Relaxed structures from a DFT study of Si2H6 adsorbed on Ru/Si-terminated CsCl-type RuSi(110) precovered with 7.2 Cl per nm²

They can include metastable forms and reference structures, such as a clean host or a free molecule. Learned potentials proposed many of the starting structures, and made any amorphous part.

A slab (Cl7H6Ru32Si34), relaxed in rev-vdW-DF2 with the first 32 atoms held:
79
Lattice="10.1525 0 0 -3.3842 9.5719 0 0 0 25" pbc="T T F"
Ru 0.846 1.196 6
Si 3.384 1.196 6
Ru 5.922 1.196 6
Si 8.46 1.196 6
Si 0 3.59 6
Ru 2.538 3.59 6
Si 5.076 3.59 6
Ru 7.614 3.59 6
Ru -0.846 5.982 6
Si 1.692 5.982 6
Ru 4.23 5.982 6
Si 6.768 5.982 6
Si -1.692 8.375 6
Ru 0.846 8.375 6
Si 3.384 8.375 6
Ru 5.922 8.375 6
Si 0 0 8.072
Ru 2.538 0 8.072
Si 5.076 0 8.072
Ru 7.614 0 8.072
Ru -0.846 2.393 8.072
Si 1.692 2.393 8.072
Ru 4.23 2.393 8.072
Si 6.768 2.393 8.072
Si -1.692 4.786 8.072
Ru 0.846 4.786 8.072
Si 3.384 4.786 8.072
Ru 5.922 4.786 8.072
Ru -2.538 7.179 8.072
Si 0 7.179 8.072
Ru 2.538 7.179 8.072
Si 5.076 7.179 8.072
Ru 5.931 1.169 10.045
Ru 2.529 3.618 10.045
Ru 0.792 1.181 10.053
Ru 7.669 3.605 10.052
Si 1.692 5.964 10.146
Ru 4.213 5.99 10.128
Ru 0.863 8.368 10.128
Si 3.385 8.395 10.146
Si 3.345 1.239 10.159
Si 8.429 1.246 10.206
Si 0.031 3.54 10.205
Si 5.116 3.547 10.159
Ru -0.867 5.997 10.181
Si 6.794 5.964 10.206
Si -1.718 8.394 10.206
Ru 5.943 8.361 10.181
Ru 2.482 0.116 12.092
Ru 4.23 2.393 12.074
Ru 5.979 4.67 12.093
Si 5.085 7.112 12.1
Si -0.009 7.245 12.1
Ru 7.535 0.033 12.216
Ru -0.846 2.393 12.246
Ru 0.925 4.753 12.216
Si 5.056 0.016 12.289
Si -0.001 0.096 12.288
Si 8.462 4.69 12.288
Si 3.403 4.768 12.288
Ru -2.538 7.179 12.347
Ru 2.538 7.179 12.271
Si 6.717 2.323 12.825
Si 1.742 2.462 12.826
H 7.807 0.001 13.917
H 0.654 4.783 13.916
Cl 4.632 4.803 14.227
Si 1.475 6.22 14.246
Si 3.601 8.137 14.247
Cl 0.444 9.554 14.228
Cl 8.09 5.648 14.311
Cl -3.016 8.71 14.312
Cl -0.847 2.395 14.612
Cl 6.198 2.203 14.874
Cl 2.259 2.58 14.875
H 0.355 6.932 14.918
H 4.72 7.424 14.92
H 2.341 5.67 15.333
H 2.732 8.685 15.333

A slab (Cl7H6Ru32Si34), relaxed in rev-vdW-DF2 with the first 32 atoms held:
79
Lattice="10.1525 0 0 -3.3842 9.5719 0 0 0 25" pbc="T T F"
Ru 0.846 1.196 6
Si 3.384 1.196 6
Ru 5.922 1.196 6
Si 8.46 1.196 6
Si 0 3.59 6
Ru 2.538 3.59 6
Si 5.076 3.59 6
Ru 7.614 3.59 6
Ru -0.846 5.982 6
Si 1.692 5.982 6
Ru 4.23 5.982 6
Si 6.768 5.982 6
Si -1.692 8.375 6
Ru 0.846 8.375 6
Si 3.384 8.375 6
Ru 5.922 8.375 6
Si 0 0 8.072
Ru 2.538 0 8.072
Si 5.076 0 8.072
Ru 7.614 0 8.072
Ru -0.846 2.393 8.072
Si 1.692 2.393 8.072
Ru 4.23 2.393 8.072
Si 6.768 2.393 8.072
Si -1.692 4.786 8.072
Ru 0.846 4.786 8.072
Si 3.384 4.786 8.072
Ru 5.922 4.786 8.072
Ru -2.538 7.179 8.072
Si 0 7.179 8.072
Ru 2.538 7.179 8.072
Si 5.076 7.179 8.072
Ru 0.83 1.175 10.037
Ru 2.554 3.612 10.037
Ru 5.918 1.19 10.069
Ru 7.619 3.597 10.069
Ru -0.851 5.976 10.069
Ru 4.238 5.994 10.109
Si 6.792 5.966 10.144
Ru 0.851 8.382 10.069
Si 3.361 8.392 10.144
Ru 5.915 8.365 10.109
Si 3.317 1.244 10.233
Si 8.491 1.229 10.231
Si 0.067 3.542 10.233
Si 5.046 3.558 10.231
Si 1.672 5.944 10.232
Si -1.672 8.415 10.232
Si 5.076 7.179 12.01
Si 5.002 0.052 12.059
Si -1.618 4.734 12.059
Ru 2.462 0.047 12.2
Ru 7.538 0.062 12.236
Ru -0.778 2.338 12.2
Ru 4.162 2.448 12.2
Ru 0.922 4.74 12.2
Ru 5.999 4.724 12.236
Ru -2.453 7.127 12.237
Ru 2.454 7.231 12.237
Si 3.39 4.793 12.817
Si 6.763 9.565 12.817
Si 1.692 2.393 12.909
Si 6.768 2.393 12.948
Si 0 7.179 12.95
H 7.318 0.141 13.897
H 6.219 4.645 13.897
H -2.307 6.947 13.898
H 2.307 7.411 13.898
Si 6.137 6.429 14.046
Si 4.016 7.929 14.046
Cl 5.168 2.032 14.517
Cl 8.369 2.754 14.517
Cl 0.194 5.55 14.517
Cl -0.194 8.809 14.517
Cl 1.692 2.393 15.023
Cl 3.581 5.064 14.99
Cl 6.572 9.294 14.99
H 6.38 6.257 15.503
H 3.773 8.102 15.504

A slab (Cl7H6Ru32Si34), relaxed in rev-vdW-DF2 with the first 32 atoms held:
79
Lattice="10.1525 0 0 -3.3842 9.5719 0 0 0 25" pbc="T T F"
Ru 0.846 1.196 6
Si 3.384 1.196 6
Ru 5.922 1.196 6
Si 8.46 1.196 6
Si 0 3.59 6
Ru 2.538 3.59 6
Si 5.076 3.59 6
Ru 7.614 3.59 6
Ru -0.846 5.982 6
Si 1.692 5.982 6
Ru 4.23 5.982 6
Si 6.768 5.982 6
Si -1.692 8.375 6
Ru 0.846 8.375 6
Si 3.384 8.375 6
Ru 5.922 8.375 6
Si 0 0 8.072
Ru 2.538 0 8.072
Si 5.076 0 8.072
Ru 7.614 0 8.072
Ru -0.846 2.393 8.072
Si 1.692 2.393 8.072
Ru 4.23 2.393 8.072
Si 6.768 2.393 8.072
Si -1.692 4.786 8.072
Ru 0.846 4.786 8.072
Si 3.384 4.786 8.072
Ru 5.922 4.786 8.072
Ru -2.538 7.179 8.072
Si 0 7.179 8.072
Ru 2.538 7.179 8.072
Si 5.076 7.179 8.072
Ru 2.521 3.556 10.041
Ru 7.582 3.579 10.049
Ru -0.807 5.995 10.039
Ru 4.261 6.007 10.048
Ru 0.844 1.19 10.118
Ru 0.796 8.424 10.138
Si 3.389 1.216 10.151
Ru 5.925 1.192 10.177
Si 8.438 1.22 10.213
Si -0.032 3.644 10.196
Si 5.044 3.656 10.212
Si 1.764 5.924 10.185
Si 6.806 5.943 10.226
Si -1.708 8.353 10.17
Si 3.411 8.386 10.194
Ru 5.933 8.369 10.21
Si 1.668 2.433 12.136
Ru 9.242 2.51 12.144
Si 0.047 7.079 12.083
Ru 2.571 7.169 12.097
Si 0.001 0.139 12.172
Ru 4.146 2.44 12.208
Si 6.761 2.469 12.247
Ru 0.977 4.744 12.165
Ru 5.875 4.826 12.205
Ru -2.342 7.05 12.237
Si 1.626 9.492 12.237
Ru 7.632 0.001 12.254
Ru 2.459 0.069 12.324
Si 5.044 7.088 12.312
Si 3.432 4.86 12.937
Si -1.645 4.777 13.015
H 4.32 2.452 13.927
H 7.525 7.138 13.936
Cl 6.699 1.274 14.214
Si 3.156 1.306 14.312
Cl 1.874 7.916 14.331
Cl 5.073 8.203 14.265
Si -1.622 8.418 14.318
Cl -0.4 1.912 14.448
Cl 0.013 5.085 14.488
Cl 6.848 4.579 14.564
H 2.188 2.167 15.037
Cl 3.448 4.942 15.047
H -0.632 7.72 15.172
H -2.592 9.092 15.224
H 4.004 0.608 15.322

A slab (Cl7H6Ru32Si34), relaxed in rev-vdW-DF2 with the first 32 atoms held:
79
Lattice="10.1525 0 0 -3.3842 9.5719 0 0 0 25" pbc="T T F"
Ru 0.846 1.196 6
Si 3.384 1.196 6
Ru 5.922 1.196 6
Si 8.46 1.196 6
Si 0 3.59 6
Ru 2.538 3.59 6
Si 5.076 3.59 6
Ru 7.614 3.59 6
Ru -0.846 5.982 6
Si 1.692 5.982 6
Ru 4.23 5.982 6
Si 6.768 5.982 6
Si -1.692 8.375 6
Ru 0.846 8.375 6
Si 3.384 8.375 6
Ru 5.922 8.375 6
Si 0 0 8.072
Ru 2.538 0 8.072
Si 5.076 0 8.072
Ru 7.614 0 8.072
Ru -0.846 2.393 8.072
Si 1.692 2.393 8.072
Ru 4.23 2.393 8.072
Si 6.768 2.393 8.072
Si -1.692 4.786 8.072
Ru 0.846 4.786 8.072
Si 3.384 4.786 8.072
Ru 5.922 4.786 8.072
Ru -2.538 7.179 8.072
Si 0 7.179 8.072
Ru 2.538 7.179 8.072
Si 5.076 7.179 8.072
Ru 5.896 1.236 10.044
Ru 2.533 3.594 10.028
Ru 0.875 1.148 10.073
Ru 7.593 3.608 10.125
Ru -0.878 5.996 10.12
Ru 4.265 6.01 10.054
Si 6.763 5.97 10.147
Ru 0.831 8.342 10.065
Ru 5.955 8.372 10.149
Si 8.447 1.194 10.161
Si 0.058 3.529 10.212
Si 4.996 3.579 10.233
Si 1.762 5.933 10.228
Si -1.677 8.4 10.172
Si 3.321 8.39 10.202
Si 3.389 1.227 10.263
Ru 7.45 0.08 12.102
Ru -0.794 2.301 12.1
Si -1.653 4.786 12.144
Si 0.084 7.141 12.1
Si 5.041 7.167 12.103
Ru 4.109 2.467 12.241
Ru 0.839 4.756 12.178
Ru 5.901 4.814 12.213
Ru 2.625 7.099 12.181
Si 6.749 2.422 12.326
Ru 7.6 7.194 12.31
Ru -0.705 9.477 12.295
Si 6.64 9.537 12.37
Si 1.612 2.313 12.924
Si 5.113 0.086 12.993
Si 3.354 4.768 12.959
H 5.992 4.623 13.914
H -0.647 9.56 13.988
Cl 8.041 2.807 14.242
Si 6.713 6.102 14.3
Si -1.577 8.165 14.32
Cl 5.245 9.329 14.292
Cl 0.249 5.081 14.48
Cl 2.115 8.014 14.484
Cl 4.823 1.674 14.582
Cl 1.406 2.117 15.015
Cl 3.478 4.864 15.063
H 5.627 6.764 15.063
H -0.543 7.451 15.103
H 7.657 5.49 15.28
H -2.495 8.827 15.29

A slab (Cl7H6Ru32Si34), relaxed in rev-vdW-DF2 with the first 32 atoms held:
79
Lattice="10.1525 0 0 -3.3842 9.5719 0 0 0 25" pbc="T T F"
Ru 0.846 1.196 6
Si 3.384 1.196 6
Ru 5.922 1.196 6
Si 8.46 1.196 6
Si 0 3.59 6
Ru 2.538 3.59 6
Si 5.076 3.59 6
Ru 7.614 3.59 6
Ru -0.846 5.982 6
Si 1.692 5.982 6
Ru 4.23 5.982 6
Si 6.768 5.982 6
Si -1.692 8.375 6
Ru 0.846 8.375 6
Si 3.384 8.375 6
Ru 5.922 8.375 6
Si 0 0 8.072
Ru 2.538 0 8.072
Si 5.076 0 8.072
Ru 7.614 0 8.072
Ru -0.846 2.393 8.072
Si 1.692 2.393 8.072
Ru 4.23 2.393 8.072
Si 6.768 2.393 8.072
Si -1.692 4.786 8.072
Ru 0.846 4.786 8.072
Si 3.384 4.786 8.072
Ru 5.922 4.786 8.072
Ru -2.538 7.179 8.072
Si 0 7.179 8.072
Ru 2.538 7.179 8.072
Si 5.076 7.179 8.072
Ru 5.901 1.218 10.031
Ru 2.552 3.541 10.039
Ru 0.858 1.167 10.114
Ru 7.623 3.628 10.072
Ru -0.875 6.019 10.145
Ru 4.273 5.961 10.076
Si -1.683 8.376 10.149
Ru 0.813 8.367 10.054
Ru 5.912 8.362 10.12
Si 3.423 1.194 10.228
Si 8.393 1.257 10.22
Si 0.037 3.574 10.168
Si 1.759 5.975 10.169
Si 6.742 5.971 10.161
Si 3.344 8.419 10.185
Si 5.053 3.546 10.263
Si 10.075 0.023 12.068
Ru 7.495 0.086 12.14
Si 8.47 4.743 12.092
Ru 0.986 4.768 12.068
Ru 2.565 7.204 12.093
Ru -0.835 2.461 12.156
Ru -0.837 9.491 12.227
Ru 4.176 2.368 12.285
Ru 5.927 4.744 12.271
Si 0.024 7.143 12.284
Ru 7.539 7.178 12.285
Si 5.053 7.268 12.336
Si 1.704 2.409 12.427
Si 3.426 4.863 12.763
Si 1.659 9.559 12.808
Si 6.852 2.399 12.962
H 2.461 0.156 13.927
H 5.861 4.671 13.964
Cl 0.353 5.948 14.214
Cl 0.465 2.411 14.348
Si 7.039 5.884 14.276
Si -1.998 8.47 14.268
Cl 4.681 8.488 14.276
Cl 3.889 2.368 14.642
Cl 3.371 5.48 14.797
Cl 1.652 8.962 14.841
H 8.074 5.05 14.938
Cl 7.147 2.324 15.047
H -3.018 9.291 14.968
H -1.168 7.823 15.329
H 6.215 6.502 15.36

A slab (Cl7H6Ru32Si34), relaxed in rev-vdW-DF2 with the first 32 atoms held:
79
Lattice="10.1525 0 0 -3.3842 9.5719 0 0 0 25" pbc="T T F"
Ru 0.846 1.196 6
Si 3.384 1.196 6
Ru 5.922 1.196 6
Si 8.46 1.196 6
Si 0 3.59 6
Ru 2.538 3.59 6
Si 5.076 3.59 6
Ru 7.614 3.59 6
Ru -0.846 5.982 6
Si 1.692 5.982 6
Ru 4.23 5.982 6
Si 6.768 5.982 6
Si -1.692 8.375 6
Ru 0.846 8.375 6
Si 3.384 8.375 6
Ru 5.922 8.375 6
Si 0 0 8.072
Ru 2.538 0 8.072
Si 5.076 0 8.072
Ru 7.614 0 8.072
Ru -0.846 2.393 8.072
Si 1.692 2.393 8.072
Ru 4.23 2.393 8.072
Si 6.768 2.393 8.072
Si -1.692 4.786 8.072
Ru 0.846 4.786 8.072
Si 3.384 4.786 8.072
Ru 5.922 4.786 8.072
Ru -2.538 7.179 8.072
Si 0 7.179 8.072
Ru 2.538 7.179 8.072
Si 5.076 7.179 8.072
Ru 5.929 1.145 10.093
Ru 0.845 1.216 10.072
Si 0.009 3.591 10.134
Ru 2.57 3.576 10.066
Ru 7.597 3.571 10.094
Ru -0.894 5.971 10.062
Ru 4.221 5.971 10.067
Ru 0.847 8.338 10.079
Ru 5.917 8.419 10.069
Si 3.4 1.189 10.168
Si 8.441 1.21 10.214
Si 5.088 3.583 10.187
Si 1.712 6.003 10.151
Si 6.723 6.015 10.24
Si -1.706 8.36 10.158
Si 3.419 8.351 10.273
Ru 0.865 4.799 12.036
Ru 4.19 2.382 12.134
Ru -0.817 2.481 12.115
Si -1.685 4.838 12.143
Ru -0.857 9.532 12.066
Si 3.41 4.806 12.194
Ru 5.872 4.791 12.16
Ru 2.551 7.133 12.186
Ru -2.481 7.191 12.17
Si 6.7 9.566 12.202
Si 5.089 0.027 12.299
Ru 7.622 0.048 12.257
Si 1.728 2.401 12.255
Si 0.013 7.182 12.308
Si 6.856 2.465 12.436
Si 4.972 7.017 12.95
Cl -2.397 8.853 14.197
Cl 4.409 1.011 14.295
Cl 0.578 2.699 14.258
Cl 1.101 7.014 14.337
Cl 6.558 3.644 14.354
Cl 7.67 0.35 14.599
Cl 5.094 6.799 15.032
H 3.204 4.046 15.055
Si 3.256 4.081 16.554
H 2.478 0.985 16.817
H 4.689 4.049 16.969
H 2.645 5.368 17.004
H 0.626 2.448 17.383
Si 2.103 2.262 17.495
H 2.459 2.158 18.942

A slab (Cl7H6Ru32Si34), relaxed in rev-vdW-DF2 with the first 32 atoms held:
79
Lattice="10.1525 0 0 -3.3842 9.5719 0 0 0 25" pbc="T T F"
Ru 0.846 1.196 6
Si 3.384 1.196 6
Ru 5.922 1.196 6
Si 8.46 1.196 6
Si 0 3.59 6
Ru 2.538 3.59 6
Si 5.076 3.59 6
Ru 7.614 3.59 6
Ru -0.846 5.982 6
Si 1.692 5.982 6
Ru 4.23 5.982 6
Si 6.768 5.982 6
Si -1.692 8.375 6
Ru 0.846 8.375 6
Si 3.384 8.375 6
Ru 5.922 8.375 6
Si 0 0 8.072
Ru 2.538 0 8.072
Si 5.076 0 8.072
Ru 7.614 0 8.072
Ru -0.846 2.393 8.072
Si 1.692 2.393 8.072
Ru 4.23 2.393 8.072
Si 6.768 2.393 8.072
Si -1.692 4.786 8.072
Ru 0.846 4.786 8.072
Si 3.384 4.786 8.072
Ru 5.922 4.786 8.072
Ru -2.538 7.179 8.072
Si 0 7.179 8.072
Ru 2.538 7.179 8.072
Si 5.076 7.179 8.072
Ru 0.819 1.203 10.041
Ru 2.582 3.608 10.034
Ru 5.97 1.215 10.093
Ru 7.626 3.639 10.12
Si 1.689 5.947 10.125
Ru -0.835 6.006 10.055
Ru 4.281 5.992 10.072
Ru 0.877 8.398 10.087
Ru 5.91 8.407 10.131
Si 3.353 1.222 10.188
Si 8.465 1.207 10.249
Si 0.009 3.541 10.203
Si 5.09 3.586 10.179
Si 6.798 6 10.208
Si -1.706 8.395 10.163
Si 3.375 8.384 10.2
Ru 2.486 0.053 12.079
Ru 4.211 2.415 12.131
Ru 0.854 4.749 12.08
Si -0.017 7.12 12.109
Ru 2.486 7.078 12.083
Si 5.038 7.162 12.123
Ru -0.825 2.388 12.208
Ru 5.882 4.823 12.202
Ru -2.44 7.179 12.162
Ru 4.176 9.528 12.234
Si 6.692 2.351 12.33
Si 3.352 4.689 12.26
Si -0.003 0.056 12.42
Si 8.418 4.776 12.431
Si 1.633 9.443 12.356
Si 1.667 2.305 12.823
H 5.902 4.59 13.951
Cl 5.374 2.175 14.341
Cl 2.36 5.682 14.262
Cl -2.885 8.477 14.314
Cl 0.46 8.976 14.283
Cl 8.789 3.643 14.403
Cl 4.13 9.37 14.589
Cl 1.724 2.302 14.933
H 4.973 6.802 14.895
Si 5.811 5.602 15.155
H 7.233 5.963 15.399
H 3.635 3.714 16.587
Si 4.975 4.274 16.901
H 5.956 3.201 17.226
H 4.873 5.216 18.06

A slab (Cl7H6Ru32Si34), relaxed in rev-vdW-DF2 with the first 32 atoms held:
79
Lattice="10.1525 0 0 -3.3842 9.5719 0 0 0 25" pbc="T T F"
Ru 0.846 1.196 6
Si 3.384 1.196 6
Ru 5.922 1.196 6
Si 8.46 1.196 6
Si 0 3.59 6
Ru 2.538 3.59 6
Si 5.076 3.59 6
Ru 7.614 3.59 6
Ru -0.846 5.982 6
Si 1.692 5.982 6
Ru 4.23 5.982 6
Si 6.768 5.982 6
Si -1.692 8.375 6
Ru 0.846 8.375 6
Si 3.384 8.375 6
Ru 5.922 8.375 6
Si 0 0 8.072
Ru 2.538 0 8.072
Si 5.076 0 8.072
Ru 7.614 0 8.072
Ru -0.846 2.393 8.072
Si 1.692 2.393 8.072
Ru 4.23 2.393 8.072
Si 6.768 2.393 8.072
Si -1.692 4.786 8.072
Ru 0.846 4.786 8.072
Si 3.384 4.786 8.072
Ru 5.922 4.786 8.072
Ru -2.538 7.179 8.072
Si 0 7.179 8.072
Ru 2.538 7.179 8.072
Si 5.076 7.179 8.072
Ru 7.569 3.574 10.05
Ru 4.22 6.008 10.045
Ru 0.852 1.208 10.084
Ru 5.92 1.17 10.098
Ru 2.533 3.56 10.051
Ru -0.81 5.983 10.058
Ru 5.937 8.341 10.051
Ru 0.783 8.392 10.095
Si 3.393 1.175 10.23
Si 8.507 1.189 10.209
Si -0.026 3.629 10.23
Si 5.028 3.618 10.221
Si 6.798 5.95 10.222
Si 1.728 5.958 10.228
Si -1.738 8.376 10.245
Si 3.366 8.391 10.184
Si 1.699 2.395 12.1
Si 6.784 2.456 12.11
Si -0.003 7.156 12.148
Si 5.087 7.189 12.092
Ru 4.38 9.517 12.134
Ru 4.31 2.314 12.183
Ru 9.207 2.536 12.172
Ru 1.023 4.737 12.2
Ru 5.738 4.853 12.179
Ru -2.432 7.013 12.193
Ru 2.46 7.288 12.154
Ru 2.422 0.019 12.29
Si 5.228 0.086 12.466
Si 6.744 9.539 12.874
Si -1.671 4.778 12.976
Si 3.388 4.825 12.969
H 2.252 0.342 14.047
Cl 6.669 0.273 14.382
Cl -0.319 1.63 14.466
Cl 3.683 3.143 14.517
Cl 6.813 4.485 14.497
Cl -0.008 5.023 14.525
Cl 3.12 6.458 14.515
Cl 6.938 7.853 14.47
H -0.226 7.834 15.252
Si -0.409 9.307 15.329
H 4.293 0.41 15.431
Si 1.644 0.47 17.129
H 1.602 1.959 17.134
H -3.113 9.469 17.125
H -1 9.564 18.338

A slab (Cl7Ru32Si32), relaxed in rev-vdW-DF2 with the first 32 atoms held:
71
Lattice="10.1525 0 0 -3.3842 9.5719 0 0 0 25" pbc="T T F"
Ru 0.846 1.196 6
Si 3.384 1.196 6
Ru 5.922 1.196 6
Si 8.46 1.196 6
Si 0 3.59 6
Ru 2.538 3.59 6
Si 5.076 3.59 6
Ru 7.614 3.59 6
Ru -0.846 5.982 6
Si 1.692 5.982 6
Ru 4.23 5.982 6
Si 6.768 5.982 6
Si -1.692 8.375 6
Ru 0.846 8.375 6
Si 3.384 8.375 6
Ru 5.922 8.375 6
Si 0 0 8.072
Ru 2.538 0 8.072
Si 5.076 0 8.072
Ru 7.614 0 8.072
Ru -0.846 2.393 8.072
Si 1.692 2.393 8.072
Ru 4.23 2.393 8.072
Si 6.768 2.393 8.072
Si -1.692 4.786 8.072
Ru 0.846 4.786 8.072
Si 3.384 4.786 8.072
Ru 5.922 4.786 8.072
Ru -2.538 7.179 8.072
Si 0 7.179 8.072
Ru 2.538 7.179 8.072
Si 5.076 7.179 8.072
Ru 0.827 1.17 10.031
Ru 2.557 3.616 10.031
Ru 5.9 1.191 10.052
Ru 7.636 3.595 10.052
Ru -0.843 5.96 10.052
Ru 4.224 5.973 10.136
Ru 0.844 8.398 10.052
Ru 5.929 8.385 10.136
Si 3.329 1.236 10.209
Si 8.436 1.223 10.203
Si 0.056 3.55 10.209
Si 5.101 3.563 10.203
Si 1.659 5.997 10.203
Si 6.785 5.971 10.193
Si -1.659 8.361 10.203
Si 3.368 8.387 10.193
Ru 2.483 0.041 12.149
Ru 7.554 0.089 12.149
Ru -0.79 2.356 12.149
Ru 4.175 2.431 12.149
Ru 0.901 4.745 12.149
Ru 5.983 4.697 12.149
Si 8.45 4.794 12.135
Ru -2.433 7.151 12.149
Ru 2.433 7.207 12.149
Si 5.076 7.179 12.083
Si 1.703 9.564 12.135
Si 0.055 0.079 12.278
Si 3.329 4.708 12.278
Si 1.692 2.393 12.879
Si 6.768 2.393 12.884
Si 0 7.179 12.885
Cl 3.985 5.635 14.265
Cl 6.168 8.723 14.265
Cl 5.135 2.237 14.477
Cl 8.402 2.549 14.477
Cl 0.398 5.587 14.478
Cl -0.398 8.771 14.478
Cl 1.692 2.393 14.991
